DFT results

LDA + Kubo-Greenwood on PBEsol geometries run on PtSi (space group Pnma), Si lattice sites left vacant at random, 24% of Si sites, equivalent to 12.0 per 100 total lattice sites, no thermal vibrations, isotropic average (remark: not checked against measurements; the perfect host distorts too; part may come from the host's own distortion; a cell changed shape, which a film might not allow) finished: ρ_res = 157 μΩ·cm, residual resistivity per unit defect concentration = 13 μΩ cm per % of sites
LDA + Kubo-Greenwood on PBEsol geometries run on RuSi (space group Pm-3m), Ru lattice sites left vacant at random, 12% of Ru sites, equivalent to 6.1 per 100 total lattice sites, no thermal vibrations, isotropic average (remark: not checked against measurements) finished: ρ_res = 38.9 μΩ·cm, residual resistivity per unit defect concentration = 6.3 μΩ cm per % of sites